Simulation summary

With HSE06, we obtain for Li₂NbVSe₄(112̄0) [P6̄m2, no. 187] (thickness t = 3.4 Å) (remark: doubtful) a net magnetic moment μ of 0.25 Bohr magnetons per atom.